When tetragonal (P42/nmc) Hf0.5Zr0.5O2 with Sr on 6.25% of the cation sites and compensating vacancies on 3.12% of the O sites (clamped to the polar phase's (001) plane at 0% biaxial strain, in its own lowest orientation, one quasi-random Hf15Zr15Sr2O62 cell) is calculated with r2SCAN+rVV10 (remark: this method missed its lab check; the tetragonal cell is distorted, and is tetragonal only on average), the ΔE vs. polar Pca21 film is -5.5 meV per formula unit.
We ran HSE06-D3(BJ)//r2SCAN+rVV10 on the reaction Ga* + F* + CH3SH(g) → Ga(SCH3)* + HF(g) at a top Ga atom (originally bonded to 5 F) on GaF3(01-12) at its fivefold site (2.01 nm² cell) (remark: not checked against measurements) and found that its ΔE of ligand uptake is -0.34 eV.
When a single W atom adsorbed on Cu(100) with 1/4 of the top-layer Cu atoms replaced by W is calculated with RPBE (remark: the same calculation in r2SCAN+rVV10 missed its lab check on metal adatoms; the adatom is metastable, as it's lower once it enters or rearranges the surface; the adatom is partly embedded, or the surface buckles under it; the added element's arrangement is assumed), the adatom adsorption energy, E_ads = E(slab+atom) − E(slab) − E(atom) is -6.200 eV.
When the reaction Mo(N(CH3)2)4* → Mo(N(CH3)2)3* + N(CH3)2* on Mo(110) precovered with 5.7 CH3 per nm² (surface cell area 1.75 nm²) is calculated with r2SCAN+rVV10//rev-vdW-DF2 (remark: the same calculation in rev-vdW-DF2 missed its lab check on clean surfaces' barriers), the forward activation barrier from the adsorbed reactant is 0.44 eV and the change in apparent activation energy relative to the clean surface, both measured from the gas phase is 3.99 eV.
We ran optB88-vdW//rev-vdW-DF2 on the formation of Ir* and Cl* from IrCl* on the Ir(111) surface with N preadsorbed at an areal density of 3.9 nm⁻² (surface cell area 1.03 nm²) (remark: the same calculation in rev-vdW-DF2 missed its lab check on clean surfaces' barriers) and found that its forward activation barrier from the adsorbed reactant is 1.36 eV, its reverse barrier referenced to the products adsorbed separately is 0.36 eV and its change in apparent activation energy relative to the clean surface, both measured from the gas phase is 0.80 eV.
We ran r2SCAN-D4/SMD//B3LYP-D4 on the aqueous cleavage of the Ge-Si bond of Ge(OH)2-Si on an edge of a ten-atom cage cut from silicon and capped with H, as on a (100) face, with Si elsewhere (a cluster model of SiGe) by water (direct pathway with no adduct intermediate, in pure water, 3 extra water molecules treated explicitly) (remark: this method missed its lab check) and found that its ΔG of the reactant complex vs. separated reactants (25 °C) is 2.0 kJ/mol, its Gibbs energy with respect to the infinitely separated reactants of the intermediate with the bond cleaved and a new group attached to the centre at 25 °C is 115.6 kJ/mol, its Gibbs free energy of the second transition state (H transfer) relative to the separated reactants at 25 °C is 113.4 kJ/mol and its free energy of the product complex with respect to the isolated reactants at 25 °C is 13.0 kJ/mol.
When the reaction Pb* + F* + HBr(g) → PbBr* + HF(g) at a top Pb atom (originally bonded to 7 F) on β-PbF2(111) (1.35 nm² cell) is calculated with ωB97M-V//r2SCAN+rVV10 (remark: not checked against measurements; may include a rearrangement of the surface), the ΔE of ligand uptake is -0.62 eV.
When the reaction O-GeH3* + H2O → O-GeH2(OH)* + H2 (co-reactant's ligand exchange; following O-H* + Ge2H6 → O-GeH3* + GeH4; the grafted Ge is bonded to one O of the surface; GeH3 = germyl) on (101) face of α-cristobalite (SiO2) bearing 4.9 single silanols (≡Si–OH) per square nanometre (1.63 nm² supercell) is calculated with r2SCAN+rVV10 (remark: not checked against measurements), the adsorption energy prior to reaction (negative values indicate binding) is -0.73 eV, the net energy change from isolated reactants to isolated products is -0.62 eV, the ΔE_rxn from separated reactants to products still adsorbed on the surface is -0.70 eV and the energy of desorption of the volatile reaction product is 0.09 eV.
When the Li(Zn)–W(In) pair in InGaZnO4 (space group P2/m, no. 10) (Ga and Zn ordered in rows, charge +1, spin 1/2, on the In site with 6 O at a mean 2.19 Å, about C1 symmetry, nucleus: Zn with 4 O at 1.94 to 2.06 Å, 3.51 Å from the atom with the most spin) is calculated with HSE06 (remark: sensitive to the k-mesh), the ⁶⁷Zn electric quadrupole coupling e²qQ/h is 11.2 MHz, the EFG asymmetry (V_xx − V_yy)/V_zz is 0.73, the site spin magnetisation (Voronoi-cell integration) is 0.002 electrons, the s contribution to the site's PAW-sphere spin magnetisation is 0.001 electrons, the N_p↑ − N_p↓ in the atom's PAW sphere is 0.001 electrons and the atomic d spin population ρ_d (PAW sphere) is 0.001 electrons.
When non-polar orthorhombic (Pbcn) ZrO2 with N on 3.12% of the anion sites and Cl on 3.12% of the anion sites (unstrained Zr32O60N2Cl2 supercell) is calculated with HSE06 on r2SCAN+rVV10 geometries (remark: not checked against measurements), the calculated bandgap energy (counting any defect levels) is 5.3 eV.
When the aqueous conversion of [Ca(C5H7O2)(OH)(H2O)3] (distorted octahedral, singlet, ligand bound by 2 carbonyl O) to [Ca(C5H7O2)(OH)(H2O)2] (trigonal bipyramidal, singlet, ligand bound by 2 carbonyl O) (balanced by liquid water; ligand, in any protonation state: acetylacetonate) is calculated with ωB97M-V/SMD//B3LYP-D4 with no outer waters (remark: not checked against measurements), the standard Gibbs energy difference (products − reactants) at 25 °C is 18.7 kJ/mol.
When the B(Ga)–P(N) pair in GaN (charge +1, spin 1/2, about Cs symmetry, nucleus: B with 3 N at 1.57 to 1.58 Å and 1 P at 2.15 Å, part of the defect, 2.15 Å from the atom with the most spin) is calculated with HSE06 (remark: this charge is never the stable one; in a test radical the isotropic part was over 25% off the all-electron value), the ¹¹B isotropic HFCC is -22.8 MHz and the b(¹¹B) (A∥ = a + 2b) is 4.73 MHz.
When Ir in place of one Ti atom 1.3 Å below the Al-terminated γ-TiAl(110) surface (indices of the four-atom cell) is calculated with BEEF-vdW on rescaled rev-vdW-DF2 geometries (remark: the same calculation in rev-vdW-DF2 missed its lab check on pure metals), the ΔE_sub (Ir from Ir(s), Ti to Ti(s)) is -1.01 eV and the segregation energy relative to the equivalent site 4.2 Å below the surface (negative if this site is favored) is -0.53 eV.
We ran HSE06 + transition-state theory with a kT/h prefactor on a regular Si-O bond near the interface of an orthorhombic Hf0.5Zr0.5O2(100) film on amorphous SiO2 (0.1 Å into the amorphous SiO2 from interface 2, total charge 0, reaction: among the atoms of Si-O + H2, a step that breaks Si-O and H-H and forms Zr-O, Si-H and O-H) (remark: one path at one site in one model; a more direct path may be much lower; not checked against measurements) and found that its log₁₀ of the forward reaction rate (s⁻¹) including zero-point energy at 125 °C is -22.9, its log₁₀ of the forward reaction rate (s⁻¹) including zero-point energy at 400 °C is -8.1, its log10 of the backward rate constant in s⁻¹, including ZPE correction, at 125 °C is 3.0 and its log10 of the backward rate constant in s⁻¹, including ZPE correction, at 400 °C is 7.3.
When a Zn atom (neighbours O at 1.94, 2.00 and 2.13 Å; H at 1.54 Å; nearest metal Zn at 2.83 Å; 1.54 Å from the defect) at an O vacancy with one H 3.9 Å away (charge -1; as H on metal; the missing O was bonded to 2 Ga and 1 Zn; the metals nearest to the vacant site are Ga at 1.3 Å, Ga at 2.1 Å, In at 2.1 Å, Ga at 3.3 Å and Ga at 3.4 Å) in amorphous In-Ga-Zn-O (In:Ga:Zn = 1:2:1) is calculated with LAK ΔSCF on r2SCAN geometries (remark: not checked against measurements; a learned potential made the glass; metals trap two of the electrons, and in HSE06 such forms are almost never as stable as charge +1; without the cell's charged background, about 0.2 eV higher per unit of positive charge), the Zn 2p chemical shift in binding energy, referenced to the average of all Zn sites in the defect-free film is 0.24 eV.
We ran r2SCAN on a Zn atom (bonded to 4 O; 2.59 Å from the defect) at interstitial H (charge -1; as a hydroxyl; nearest metals Zn at 2.5 Å, Zn at 2.6 Å, Ga at 2.7 Å, In at 2.9 Å and Zn at 3.0 Å) in amorphous In-Ga-Zn-O (In:Ga:Zn = 1:1:2) (remark: not checked against measurements; a learned potential made the glass; metals trap two of the electrons, and in HSE06 such forms are almost never as stable as charge +1; includes a lasting rearrangement of the glass; without the cell's charged background, about 0.2 eV higher per unit of positive charge; with the core hole its sign may differ) and found that its initial-state Zn 1s core-level shift (CLS) from the mean Zn binding energy in the defect-free film is 0.77 eV and its initial-state ΔBE(Zn 1s) vs. the same atom without the defect is 0.38 eV.
We ran PBEsol on Sr/Nb co-substituted Pca2₁ Hf0.5Zr0.5O2 (Sr on 6.25% of cation sites, Nb on 12.5% of cation sites) (fully relaxed (zero stress), one Hf13Zr13Nb4Sr2O64 SQS realization, single ferroelectric domain, Voigt axes 1 ∥ long lattice vector and 3 ∥ P counted from fluorite) (remark: not checked against measurements) and found that its elastic constant C11 is 313 GPa, its elastic constant C22 is 352 GPa, its elastic constant C33 is 365 GPa, its elastic constant C23 is 126 GPa, its elastic constant C13 is 105 GPa and its elastic constant C12 is 125 GPa.
When an SnS-type monolayer of SnSiSSe (Si and S above, Sn and Se below) (uniform polarization reversal at fixed lattice, at the transition state) is calculated with r2SCAN+rVV10 (remark: not checked against measurements), the Sn–S bond length at 5-coordinated Sn is 2.49 Å, the shortest Sn–Se bond length for 5-coordinate Sn is 2.80 Å, the longest Sn-Se distance for 5-coordinate Sn is 3.32 Å, the Si–Se bond length at 3-coordinated Si is 2.36 Å, the shortest Si–S bond length for 3-coordinate Si is 2.59 Å and the longest Si-S distance for 3-coordinate Si is 2.63 Å.
We ran transition-state theory on ωB97M-V//r2SCAN+rVV10 on the reaction O-SnBr3* + H2O → O-SnBr2(OH)* + HBr (co-reactant's ligand exchange; following O-H* + SnBr4 → O-SnBr3* + HBr; the grafted Sn is bonded to one O and one OH of the surface) on hydroxylated rutile SnO2(110) with terminal OH at 4.7 nm⁻² and bridging OH at 4.7 nm⁻² (1.29 nm² surface cell) (remark: r2SCAN+rVV10 missed its lab check on barriers; sensitive to the slab's thickness; the products lie above the transition state) and found that its log10 of the rate constant in s⁻¹ from the adsorbed state at 300 °C is 4.9 and its log10 of the rate constant in s⁻¹ from the adsorbed state at 400 °C is 6.0.
When Co in place of Ni at the NiAl(110) / 3C-SiC(111) (Si-terminated) coincidence interface (lowest-energy site, one solute atom per 1.16 nm², 10:14 surface unit cell match, twist angle 10.9°, SiC strain 1.4% and -0.6%) is calculated with r2SCAN (remark: an idealized interface, with no sites tried inside the SiC), the smallest Co-C spacing around the Co solute is 2.20 Å, the smallest Co-Si spacing around the Co solute is 2.41 Å, the smallest Co-Al spacing around the Co solute is 2.53 Å, the smallest Co-Ni spacing around the Co solute is 2.85 Å, the Bader charge on the Co solute atom is -0.79 e and the Hirshfeld magnetic moment of the Co solute is 1.01 Bohr magnetons.
We ran HSE06 on r2SCAN geometries on an In atom (bonded to 5 O; 3.99 Å from the defect) (the higher in coupling of 2 such) at an O vacancy holding two H (charge 0; as two H on metals; the missing O was bonded to 2 In and 2 Zn; nearest metals In at 2.1 Å, Zn at 2.3 Å, In at 2.4 Å, Zn at 2.6 Å and Zn at 3.7 Å) in amorphous In-Ga-Zn-O (In:Ga:Zn = 5:1:3) (remark: such values missed their lab check, which had only other elements; a learned potential made the glass; the sign means little, as η is near 1) and found that its ¹¹⁵In quadrupolar coupling constant C_Q is 234 MHz.
When Mo diffusion along the coincidence interface of Ir(111) with Si-terminated 3C-SiC(111) (4:3 lattice match, 30° rotation, strains of 1.9% and 1.9% in SiC) is calculated with RPBE (remark: the same calculation in r2SCAN missed its lab check; an idealized interface), the segregation energy referenced to the solute's lowest-energy site in bulk Ir (negative values favor segregation) is -0.05 eV.
We ran HISS on V_N near the Si3N4/Al0.25Ga0.75N interface on the polar faces of Al0.25Ga0.75N (depth 1.4 Å into Al0.25Ga0.75N from interface 1 (metal-face Al0.25Ga0.75N(0001)/Si3N4 interface), bonded to 4 Ga) (remark: one site in one model; shallow levels aren't counted) and found that its stable charge state q at E_F = E_V (Al0.25Ga0.75N) is 3 e and its lowest-energy charge state with the Fermi level at the Al0.25Ga0.75N CBM is -1 e.
When the reaction Ru(acac)2(CO)2* → Ru(acac)2(CO)* + CO* on Ru(0001) precovered with 5.0 CH3 per nm² (1.59 nm² cell, acac: acetylacetonate) is calculated with harmonic transition-state theory on RPBE//rev-vdW-DF2 (remark: any barrier to entering the layer is left out; may be too fast, as any rise to the separated fragments isn't counted), the log10 of the probability of reaction per impinging gas molecule at 300 °C, provided the layer does not block it is -31.6.